Simulation summary

## hydroxyl-covered monoclinic HfO2(-111) with OH densities of 2.3 nm⁻² (terminal) and 2.3 nm⁻² (bridging), surface Hf atom (bonded to 6 O and H, and to C of the adsorbate; 1.5 Å below the adsorbate-free surface's top heavy atom; one of 2 alike) beside intact adsorbed AlMe3, at a coverage of 0.76/nm²
PBEsol ΔSCF on r2SCAN+rVV10 geometries results
remark: its lab check passed, but had no case like this; less sure for a transition metal in a compound
Hf 4f7/2 chemical shift referenced to the substrate's own Hf 4f7/2 line: 0.01 eV